First-principles data

We ran N12 on monoclinic ordered Ga0.5Al0.375In0.125As0.75Sb0.25 (Cm, #8) (remark: doubtful: it includes the strain energy of another functional's geometry) and found that its alloy formation enthalpy from the Cmm2 parent compounds Ga2Al2As3Sb and Ga2In2As3Sb is 6.677 meV/atom. We ran N12 on monoclinic ordered Ga0.5Al0.125In0.375As0.75Sb0.25 (Cm, #8) (remark: doubtful: it includes the strain energy of another functional's geometry) and found that its alloy formation enthalpy from the Cmm2 parent compounds Ga2Al2As3Sb and Ga2In2As3Sb is 6.619 meV/atom.